1. a-In-Zn-O (cation ratio In:Zn = 5:1), In atom (bonded to 5 O; 3.89 Å from the defect) at interstitial H (charge -1; as H on metal; nearest metals In at 1.8 Å, In at 1.9 Å, In at 3.0 Å, In at 3.5 Å and Zn at 3.6 Å): r2SCAN meta-GGA (remark: such values missed their lab check, which had only other elements; a learned potential made the glass; usually not the lowest form at this charge) ¹¹⁵In C_Q 211 MHz, asymmetry parameter of the nuclear quadrupole interaction 0.12
2. In-Ga-Zn oxide (amorphous, 3:1:1 metal atomic ratio), In atom (bonded to 3 O and 2 H; to 5 O without the defect; 1.85 Å from the defect) at an O vacancy holding two H (charge 0; as two H on metals; the missing O was bonded to 2 In and 1 Ga; nearest metals In at 1.8 Å, Ga at 2.0 Å, In at 2.9 Å, Zn at 3.1 Å and In at 3.3 Å): HSE06 on r2SCAN geometries (remark: such values missed their lab check, which had only other elements; a learned potential made the glass; includes a lasting rearrangement of the glass) ¹¹⁵In C_Q 395 MHz
3. amorphous In-Ga oxide (In:Ga = 1:1), In atom (neighbours O at 2.04, 2.10, 2.10, 2.21, 2.30 and 2.32 Å; nearest metal Ga at 2.85 Å; 3.93 Å from the defect) at an O vacancy (charge +2; the missing O was bonded to 1 In and 2 Ga; nearest metals Ga at 1.7 Å, Ga at 1.8 Å, In at 2.1 Å, Ga at 2.9 Å and Ga at 3.2 Å): LAK on r2SCAN geometries (remark: such values missed their lab check, which had only other elements; a learned potential made the glass; includes a lasting rearrangement of the glass) ¹¹⁵In C_Q 239 MHz, asymmetry parameter of the nuclear quadrupole interaction 0.54
4. In-Ga-Zn oxide (amorphous, 5:1:6 metal atomic ratio), In atom (bonded to 6 O; 2.89 Å from the defect) at two interstitial H from a split H2 (charge 0; as one H on metal and a hydroxyl; the metals nearest to either H are Zn at 1.7 Å, Zn at 1.8 Å, In at 2.7 Å, Zn at 2.7 Å and Zn at 2.7 Å): r2SCAN meta-GGA (remark: such values missed their lab check, which had only other elements; a learned potential made the glass) ¹¹⁵In C_Q -138 MHz, asymmetry parameter of the nuclear quadrupole interaction 0.83
5. a-In-Zn-O (cation ratio In:Zn = 2:1), In atom (bonded to 5 O; 3.75 Å from the defect) at an O vacancy holding one H (charge +1; as H on metal; the missing O was bonded to 3 In and 1 Zn; nearest metals In at 1.9 Å, In at 2.3 Å, In at 2.3 Å, Zn at 2.7 Å and In at 3.3 Å): HSE06 on r2SCAN geometries (remark: such values missed their lab check, which had only other elements; a learned potential made the glass) ¹¹⁵In C_Q 183 MHz
6. In-Ga-Zn oxide (amorphous, 3:1:2 metal atomic ratio), In atom (bonded to 6 O; 3.30 Å from the defect) at interstitial H (charge +1; as a hydroxyl; nearest metals Zn at 2.3 Å, Zn at 2.5 Å, Zn at 2.8 Å, Ga at 3.1 Å and Zn at 3.1 Å): r2SCAN meta-GGA (remark: such values missed their lab check, which had only other elements; a learned potential made the glass; the sign means little, as η is near 1) ¹¹⁵In C_Q 62 MHz, asymmetry parameter of the nuclear quadrupole interaction 0.94
7. amorphous In-Ga oxide (In:Ga = 3:1), In atom (bonded to 7 O at 2.15 to 2.46 Å), defect-free, quenched sample 7: r2SCAN meta-GGA (remark: such values missed their lab check, which had only other elements; a learned potential made the glass) ¹¹⁵In C_Q 149 MHz, asymmetry parameter of the nuclear quadrupole interaction 0.79
8. amorphous In-Ga oxide (In:Ga = 2:1), In atom (bonded to 5 O; to 6 O without the defect; 2.45 Å from the defect) at an O vacancy holding one H (charge +1; as H on metal; the missing O was bonded to 2 In and 1 Ga; nearest metals In at 1.9 Å, Ga at 2.0 Å, In at 2.5 Å, In at 3.4 Å and In at 3.4 Å): HSE06 on r2SCAN geometries (remark: such values missed their lab check, which had only other elements; a learned potential made the glass) ¹¹⁵In C_Q 309 MHz
9. amorphous In-Ga oxide (In:Ga = 1:2), In atom (with a share of the trapped electrons; neighbours O at 2.13, 2.27, 2.31, 2.46 and 2.53 Å; nearest metal Ga at 2.64 Å; 1.68 Å from the defect) at an O vacancy (charge 0; the missing O was bonded to 2 In and 1 Ga; nearest metals Ga at 1.6 Å, In at 1.7 Å, In at 2.7 Å, In at 2.9 Å and Ga at 3.4 Å): HSE06 on r2SCAN geometries (remark: such values missed their lab check, which had only other elements; a learned potential made the glass) ¹¹⁵In C_Q -414 MHz, asymmetry parameter of the nuclear quadrupole interaction 0.54
10. In-Ga-Zn oxide (amorphous, 3:2:1 metal atomic ratio), In atom (bonded to 5 O and 1 H; to 5 O without the defect; 2.15 Å from the defect) at an O vacancy holding one H (charge -1; as H on metal; the missing O was bonded to 1 In and 2 Ga; nearest metals Ga at 1.8 Å, In at 2.4 Å, Ga at 2.8 Å, In at 3.4 Å and Ga at 3.5 Å): HSE06 on r2SCAN geometries (remark: such values missed their lab check, which had only other elements; a learned potential made the glass; it may ionize in a larger cell; metals trap two of the electrons, and in HSE06 such forms are almost never as stable as charge +1) ¹¹⁵In C_Q 241 MHz
11. amorphous In-Ga-Zn oxide (In:Ga:Zn = 4:1:1), In atom (bonded to 5 O; 3.44 Å from the defect) at an O vacancy with one H 3.5 Å away (charge -1; as H on metal; the missing O was bonded to 2 In and 1 Ga; the metals nearest to the vacant site are In at 1.7 Å, In at 1.8 Å, In at 2.1 Å, In at 3.0 Å and In at 3.6 Å): LAK on r2SCAN geometries (remark: such values missed their lab check, which had only other elements; a learned potential made the glass; it may ionize in a larger cell; metals trap two of the electrons, and in HSE06 such forms are almost never as stable as charge +1) ¹¹⁵In C_Q 267 MHz
12. In-Ga-Zn oxide (amorphous, 2:3:1 metal atomic ratio), In atom (bonded to 6 O; 3.82 Å from the defect) at interstitial H (charge -1; as a hydroxyl; nearest metals Zn at 2.4 Å, Ga at 2.6 Å, In at 2.7 Å, In at 2.8 Å and Ga at 3.0 Å): r2SCAN meta-GGA (remark: such values missed their lab check, which had only other elements; a learned potential made the glass; it may ionize in a larger cell; metals trap two of the electrons, and in HSE06 such forms are almost never as stable as charge +1) ¹¹⁵In C_Q -85 MHz, asymmetry parameter of the nuclear quadrupole interaction 0.88
13. amorphous In-Ga-Zn oxide (In:Ga:Zn = 10:1:1), In atom (bonded to 5 O; 3.66 Å from the defect) at an O vacancy (charge +2; the missing O was bonded to 3 In and 1 Ga; nearest metals Ga at 2.0 Å, In at 2.3 Å, In at 2.4 Å, In at 2.9 Å and In at 3.5 Å): r2SCAN meta-GGA (remark: such values missed their lab check, which had only other elements; a learned potential made the glass; includes a lasting rearrangement of the glass) ¹¹⁵In C_Q 223 MHz, asymmetry parameter of the nuclear quadrupole interaction 0.49
14. a-In-Zn-O (cation ratio In:Zn = 1:2), In atom (bonded to 5 O; to 6 O without the defect; 2.55 Å from the defect) at an O vacancy (charge +2; the missing O was bonded to 2 In and 2 Zn; nearest metals Zn at 2.2 Å, In at 2.5 Å, In at 2.6 Å, Zn at 2.7 Å and Zn at 3.1 Å): HSE06 on r2SCAN geometries (remark: such values missed their lab check, which had only other elements; a learned potential made the glass) ¹¹⁵In C_Q -269 MHz
15. a-In-Zn-O (cation ratio In:Zn = 1:3), In atom (with a share of the trapped electrons; neighbours O at 2.19, 2.24, 2.24 and 2.34 Å; nearest metal Zn at 2.78 Å; 2.46 Å from the defect) at interstitial H (charge -1; as a hydroxyl; nearest metals In at 2.5 Å, Zn at 2.5 Å, Zn at 2.6 Å, Zn at 2.6 Å and Zn at 2.7 Å): r2SCAN meta-GGA (remark: such values missed their lab check, which had only other elements; a learned potential made the glass; it may ionize in a larger cell; metals trap two of the electrons, and in HSE06 such forms are almost never as stable as charge +1; includes a lasting rearrangement of the glass) ¹¹⁵In C_Q -172 MHz, asymmetry parameter of the nuclear quadrupole interaction 0.77
16. a-In-Zn-O (cation ratio In:Zn = 1:1), In atom (bonded to 6 O; 2.33 Å from the defect) at an O vacancy (charge +2; the missing O was bonded to 4 In; nearest metals In at 2.2 Å, In at 2.3 Å, In at 2.4 Å, In at 2.8 Å and Zn at 3.2 Å): r2SCAN meta-GGA (remark: such values missed their lab check, which had only other elements; a learned potential made the glass) ¹¹⁵In C_Q -210 MHz, asymmetry parameter of the nuclear quadrupole interaction 0.69
17. In-Ga-Zn oxide (amorphous, 5:1:3 metal atomic ratio), In atom (bonded to 7 O; 3.81 Å from the defect) at an O vacancy holding one H (charge -1; as H on metal; the missing O was bonded to 4 In; nearest metals In at 1.8 Å, In at 1.9 Å, In at 2.1 Å, In at 2.8 Å and Ga at 3.7 Å): r2SCAN meta-GGA (remark: such values missed their lab check, which had only other elements; a learned potential made the glass; it may ionize in a larger cell; metals trap two of the electrons, and in HSE06 such forms are almost never as stable as charge +1) ¹¹⁵In C_Q -224 MHz, asymmetry parameter of the nuclear quadrupole interaction 0.10
18. amorphous In2O3, In atom (bonded to 5 O at 2.03 to 2.21 Å), defect-free, quenched sample 7: r2SCAN meta-GGA (remark: such values missed their lab check, which had only other elements; a learned potential made the glass) ¹¹⁵In C_Q -194 MHz, asymmetry parameter of the nuclear quadrupole interaction 0.42
19. In-Ga-Zn oxide (amorphous, 2:1:3 metal atomic ratio), In atom (bonded to 5 O; 3.75 Å from the defect) at an O vacancy with one H 3.6 Å away (charge -1; as H on metal; the missing O was bonded to 1 In, 2 Ga and 1 Zn; the metals nearest to the vacant site are Ga at 1.3 Å, In at 1.7 Å, Zn at 2.7 Å, Ga at 3.1 Å and Zn at 3.3 Å): LAK on r2SCAN geometries (remark: such values missed their lab check, which had only other elements; a learned potential made the glass; metals trap two of the electrons, and in HSE06 such forms are almost never as stable as charge +1) ¹¹⁵In C_Q -166 MHz
20. In-Ga-Zn oxide (amorphous, 2:1:1 metal atomic ratio), In atom (bonded to 6 O; 3.78 Å from the defect) at an O vacancy with one H 2.6 Å away (charge -1; as H on metal; the missing O was bonded to 3 In; the metals nearest to the vacant site are In at 1.7 Å, In at 1.8 Å, In at 2.3 Å, In at 3.1 Å and Ga at 3.4 Å): r2SCAN meta-GGA (remark: such values missed their lab check, which had only other elements; a learned potential made the glass; it may ionize in a larger cell; metals trap two of the electrons, and in HSE06 such forms are almost never as stable as charge +1) ¹¹⁵In C_Q 109 MHz, asymmetry parameter of the nuclear quadrupole interaction 0.83
21. In-Ga-Zn oxide (amorphous, 1:1:4 metal atomic ratio), In atom (bonded to 5 O; 3.97 Å from the defect) at an O vacancy holding one H (charge -1; as H on metal; the missing O was bonded to 1 Ga and 2 Zn; nearest metals Ga at 1.6 Å, Zn at 1.7 Å, Zn at 2.3 Å, Zn at 3.1 Å and Zn at 3.2 Å): LAK on r2SCAN geometries (remark: such values missed their lab check, which had only other elements; a learned potential made the glass; metals trap two of the electrons, and in HSE06 such forms are almost never as stable as charge +1; the sign means little, as η is near 1) ¹¹⁵In C_Q -181 MHz